- the Al adatom on Al-terminated CsCl-type RuAl(210), ideal cut, lowest-energy termination: RPBE (remark: not checked against measurements; uses lower magnetic states in which it wasn't relaxed) effective formation energy (against the bulk, stoichiometric crystal at 300 °C) 0.36 eV